Calculated properties

The reaction O-H* + MoO2Cl2 → O-MoO2Cl* + HCl at a full inhibitor layer of hexamethyldisilazane (bound by SiMe3(NHSiMe3) + H* → SiC3H9* + SiC3H11N; 2.8 per nm²), less one molecule per cell, on amorphous SiO2 surface bearing 4.1 OH groups per nm² (1.45 nm² supercell, gas pressure 10 Pa) was studied in transition-state theory on rev-vdW-DF2//r2SCAN+rVV10 (remark: not checked against measurements; one patch of a glass that a learned potential made; the slab has a lower form; with estimated vibrations), where its Ea(from adsorbed state, 400 °C) in the Arrhenius rate law equals 0.66 eV, its log k (base 10, k in s⁻¹) for the surface reaction from the adsorbed state at 400 °C equals 7.4, its log10 of the backward rate constant (s⁻¹) at 400 °C equals 9.0, its Ea for desorption of the gaseous product (Arrhenius, 400 °C) equals 0.35 eV, its log10 k in s⁻¹ for the product desorption step at 400 °C equals 12.5 and its log10 of the reaction probability at 400 °C equals -6.8.